Simulation summary

With PBEsol, we obtain for a single Fe adatom on Cu(110) (remark: the same calculation in r2SCAN+rVV10 missed its lab check on barriers; the adatom is metastable, as it's lower once it enters or rearranges the surface) an activation energy for adatom hopping along the easiest direction of 0.339 eV, a hopping diffusion barrier along the second easiest direction of 1.663 eV and an exchange-mechanism migration barrier of the adatom at the surface of 0.353 eV.
Calculations on a Ga atom (with a share of the trapped electrons; neighbours O at 1.85 and 1.95 Å; nearest metal Zn at 2.43 Å; 3.57 Å from the defect) at interstitial H (charge -1; as a hydroxyl; nearest metals Ga at 2.4 Å, Zn at 2.4 Å, Zn at 2.5 Å, Ga at 3.0 Å and Ga at 3.4 Å) in amorphous ternary oxide containing gallium and zinc in a mole ratio of 2 to 1 with HSE06 on r2SCAN geometries (remark: such values missed their lab check; a learned potential made the glass; metals trap two of the electrons; includes a lasting rearrangement of the glass) yield a C_Q (e²qQ/h) of ⁷¹Ga of 46.7 MHz and an asymmetry parameter η of the electric field gradient tensor of 0.84.
With r2SCAN with half a core hole, we obtain for an O atom (of a hydroxyl; neighbours Zn at 2.02 Å (which has 4 O), In at 2.16 Å (5 O), In at 2.34 Å (6 O); H at 1.010 Å; 1.01 Å from the defect) at interstitial H (charge +1; as a hydroxyl; nearest metals Zn at 2.4 Å, Zn at 2.6 Å, Zn at 2.6 Å, In at 2.7 Å and In at 2.8 Å) in amorphous ternary oxide containing indium and zinc in a mole ratio of 1 to 2 (broadened by 1 eV, energy scale aligned to the experimental peak of ZnO) (remark: not checked against measurements; a learned potential made the glass) an oxygen K-edge photoabsorption cross section at peak 1 of 3 of 0.69 Mb, a σ_abs at O K-edge peak 2 of 3 of 0.78 Mb and a maximum cross-section of the 3rd of 3 peaks in the O K-edge absorption spectrum of 1.66 Mb.
With RPBE ΔSCF on r2SCAN+rVV10 geometries, we obtain for an N atom (in C8H24N4Ta; bonded to 2 C and Ta; N-C 1.44 Å, N-Ta 2.06 Å) of reacted Ta(NMe2)5 (split into C8H24N4Ta (on Rh) and C2H6N (on Rh)) on bare Rh(111) (coverage 1.01 per nm²) (remark: not checked against measurements; other products may be lower; the hole is probably overscreened in this small cell; a charge-transfer final state, so the main line may lie higher) a core-level N 1s binding-energy shift (relative to N bonded to 2 C and Ta in gaseous Ta(NMe2)5, a mean over 5 such atoms, after adding the adsorbate-free surface's work function) of 0.07 eV.
Calculations on an In atom (bonded to 6 O; 2.47 Å from the defect) at an O vacancy with one H 6.8 Å away (charge +1; as H on metal; the missing O was bonded to 2 In, 1 Ga and 1 Zn; the metals nearest to the vacant site are Zn at 1.9 Å, In at 1.9 Å, Ga at 2.3 Å, In at 2.5 Å and In at 3.4 Å) in a-InGaZnO (In:Ga:Zn = 3:2:1) with r2SCAN (remark: not checked against measurements; a learned potential made the glass; includes a lasting rearrangement of the glass; without the cell's charged background, about 0.2 eV higher per unit of positive charge; with the core hole its sign may differ) yield an initial-state contribution to the In 1s binding energy shift from the average over In atoms in the defect-free film of 0.58 eV and a ΔE_B(In 1s, initial state) with respect to the same site in the defect-free cell of 0.60 eV.
Calculations on BH3(ads) on Ir(211) with an initial acetylacetonate coverage of 1.6 per nm² (1.82 nm² cell, acac: acetylacetonate) with rev-vdW-DF2 (remark: this method missed its lab check on clean surfaces; a bond is so stretched that an adsorbate may be little more than its pieces; an adsorbed state may be short-lived; the layer has a lower arrangement that the search missed; the search may have missed a lower arrangement of the layer) yield an E_ad (negative = bound) of -2.00 eV.
Calculations on the reaction Al(CH3)2Cl* → Al(CH3)2* + Cl* on Al-terminated γ-TiAl(110) precovered with 6.6 I per nm² (lateral cell area: 1.37 nm²) with harmonic transition-state theory on RPBE//rev-vdW-DF2 (remark: the surface itself rearranges; the layer rearranges into a higher form than its reference, and a lower one may exist; an adsorbed state may be short-lived; may include a further rebuilding of the surface; may be too fast, as any rise to the separated fragments isn't counted; the reactant is unbound in this method, so this means little) yield a log10 of the forward rate coefficient in s⁻¹ at 200 °C of 5.0, a log10 of the forward rate coefficient in s⁻¹ at 300 °C of 6.2 and a log10 of the forward rate coefficient in s⁻¹ at 400 °C of 7.1.
With r2SCAN+rVV10, we obtain for a C atom (in CF2; bonded to 2 F, and to N and Si of the surface) of reacted CF2 (inserted into a surface Si-N bond) on amorphous Si2N2O with 1.7 NH2, 3.4 OH and 3.4 NH per nm² (coverage 0.85 per nm²) (remark: one small patch, and a learned potential made the glass; the surface is metastable, as it has a lower form; other products may be lower) a shortest C-F bond distance of 1.40 Å, a maximum C–F bond length of 1.42 Å, a C–N bond length to the surface of 1.40 Å, a C–Si bond length to the surface of 1.91 Å and a height along the surface normal, measured from the adsorbate-free slab's topmost heavy atom of -1.6 Å.
With r2SCAN+rVV10, we obtain for a single Ta adatom at a close-packed step of Ni(100) (remark: this method missed its lab check on metal adatoms; the adatom is metastable, as it's lower once it enters or rearranges the surface) an adsorption energy at the step foot, relative to the free atom (negative = bound) of -7.772 eV.
With HISS, we obtain for Os on the Ti site in tetragonal strontium titanium trioxide (total spin moment of 0 μB in the +4 charge state and 1 μB in the +3 charge state) (remark: an unsure charge correction; depends on the cell's size; may include a distortion of the host itself; such values missed their lab check) a vertical transition energy for radiative electron capture, initial charge state +4 of 2.40 eV and a vertical optical ionization energy, hole to the valence band, initial charge state +4 of 1.65 eV.
With LDA, we obtain for Sr/Nb-codoped HfO2 in the antipolar Pbca phase, 6.25 cation% Sr and 12.5 cation% Nb (0 GPa, Hf26Nb4Sr2O64 quasirandom supercell, single configuration) (remark: not checked against measurements) an energy above the polar orthorhombic phase (Pca2_1) of -16.7 meV per formula unit.
With r2SCAN+rVV10, we obtain for B1 MgO with 2 of its Mg atoms replaced by Y and 1 Mg site left vacant, in 16 formula units (most favorable arrangement found, cell and ions relaxed, space group C2, referred to pseudo-cubic axes a ≤ b ≤ c) (remark: this method missed its lab check) a soft-mode frequency along the a axis of 300 cm^-1, a soft-mode frequency along the b axis of 184 cm^-1, a soft-mode frequency along the c axis of 184 cm^-1, a relative contribution of the soft mode to the lattice dielectric constant along a of 0.14, a soft-mode dielectric strength normalised to the sum over all polar phonons (E ∥ b) of 0.14 and a c-axis soft-mode contribution normalized to the c-axis ionic dielectric constant of 0.14.